Simulation summary

CaTiAs2O8 [P-3]; MACE-MPA-0 (machine-learned potential) (remark: doubtful; without LO-TO splitting); ω_max(Γ) 914 cm⁻¹
trigonal AuPd2CoSn2 [P3m1]; PET-OMat-S (machine-learned potential) (remark: without LO-TO splitting); ω_max(Γ) 188 cm⁻¹
Mn4FePd3 [Pmmm]; SevenNet-l3i5 (machine-learned potential) (remark: without LO-TO splitting); ω_max(Γ) 252 cm⁻¹
trigonal Cd5ZnS4Te2 [P3m1]; Stillinger-Weber (force field) (remark: without LO-TO splitting); ω_max(Γ) 437 cm⁻¹
cubic CaLi2Ga [Fm-3m]; HSE (remark: without LO-TO splitting); ω_max(Γ) 326 cm⁻¹
tetragonal Ca4Rh2Au2CN [I4/mmm]; MACE-MPA-0 (machine-learned potential) (remark: without LO-TO splitting); ω_max(Γ) 786 cm⁻¹
tetragonal Np (neptunium) [P4/nmm], ε_biax = +3% in the (001) plane; r²SCAN (remark: without LO-TO splitting); ω_max(Γ) 127 cm⁻¹
rhombohedral Pb7S2SeTe4 [R3m]; SevenNet-l3i5 (machine-learned potential) (remark: without LO-TO splitting); ω_max(Γ) 191 cm⁻¹